Calculated properties

We ran r²SCAN on the (001) face of Ga₄Pt₃K in P4/mmm, No. 123 and found that its work function is 2.11 eV.
When Ta₇Sc₄CuO₂₄ in P2, No. 3 is calculated with HSE, the energy of formation is -3.08 eV per atom.